Simulation summary

Ni substituting for Al at the Σ3 (112)[1-10] symmetric tilt grain boundary in IrAl with the CsCl structure, solute concentration at the boundary of 1 atom/0.88 nm²
functional: r2SCAN
remark: not checked against measurements
segregation energy from a substitutional site in bulk IrAl (negative if bound) (most stable site): -0.37 eV

reaction Hf(CH3O)(MeCp)2(CH3)(NH2)* → Hf(CH3O)(MeCp)2(NH2)* + CH3* on Hf/N-terminated HfN(100)
functional: harmonic transition-state theory on RPBE//rev-vdW-DF2
remark: only an estimate, as no saddle converged
log10 of the forward rate constant in s⁻¹ (200 °C): 7.8
log10 of the forward rate constant in s⁻¹ (300 °C): 8.8
log10 of the forward rate constant in s⁻¹ (400 °C): 9.4
log10 of the backward rate constant in s⁻¹ (300 °C, per site at unit coverages): 0.2

Ga dangling-bond site backed by three N and substituted with Zn, near the interface of Si<sub>3</sub>N<sub>4</sub> on the polar orientations of GaN, Si<sub>3</sub>N<sub>4</sub>/GaN interface 1, gallium-polar (0001) orientation of the GaN, 0.6 Å into the GaN
functional: HSE06
remark: one site in one model; a hybrid's energy for a metal is a doubtful reference; not checked against measurements
passivation reaction energy (negative if exothermic) exchanging atoms with hcp Zn and α-Ga (Fermi level at mid-gap of GaN): 0.60 eV

reaction Al(C2H5)(Cp)* → Al(C2H5)* + (Cp)* on Al/Ru-terminated RuAl(110)
functional: rev-vdW-DF2
remark: this method missed its lab check; an adsorbate's ring lies on the surface, and has nearly left its metal
activation barrier from the adsorbed reactant: 0.14 eV

molybdenum (Mo) (Im-3m), random substitution of molybdenum by chlorine, 6.0 defects per 100 lattice sites
functional: PBEsol
shortest distance from Cl to the nearest Cl: 2.68 Å
shortest distance from Cl to the nearest Mo: 2.30 Å
shortest distance from Mo to the nearest Mo: 2.54 Å

reaction Ir(MeCp)(cod)* → Ir(cyclo[C(CH2)CHCHCHCH])(cod)* + H* on Ir(111) precovered with 5.6 NH per nm², 1.61 nm² cell, cod: 1,5-cyclooctadiene
functional: harmonic transition-state theory on RPBE//rev-vdW-DF2
remark: the layer has a lower arrangement that the search missed; the barrier may be too high, as the path starts above the reactants' lowest state; the search may have missed a lower arrangement of the layer; may be too fast, as any rise to the separated fragments isn't counted; the reactant is unbound in this method, so this means little
log10 of the forward rate constant in s⁻¹ (200 °C): -0.9
log10 of the forward rate constant in s⁻¹ (300 °C): 1.5
log10 of the forward rate constant in s⁻¹ (400 °C): 3.2

perovskite SrZrO<sub>3</sub> supercell of 8 formula units with 1 Zr replaced by Al and 1 H added interstitially, lowest-energy configuration found, zero stress, space group P1, pseudocubic axes a ≤ b ≤ c, single-domain response at 0 K and constant strain
functional: PBEsol
remark: not checked against measurements; the cell is polar, so this may be a frozen ferroelectric's response
permittivity between fields of ±1 MV/cm (along c): 43.3
polarization induced by 1 MV/cm (along c, in the stiffer sense): 3.71 μC/cm²
energy density stored at 1 MV/cm (along c, in the stiffer sense): 1.85 J/cm³
polarization induced by 1 MV/cm (along c, in the softer sense): 3.77 μC/cm²
energy density stored at 1 MV/cm (along c, in the softer sense): 1.88 J/cm³

monoclinic hafnium dioxide, osmium on the hafnium site (Os<sub>Hf</sub>), charge 0, spin 1, about C1 symmetry, nucleus: Hf with 7 O at 2.04 to 2.29 Å, 3.35 Å from the atom with the most spin, mean of 2 alike
functional: r2SCAN on HSE06 geometries
net spin on the atom (in its Voronoi cell): 0.002 electrons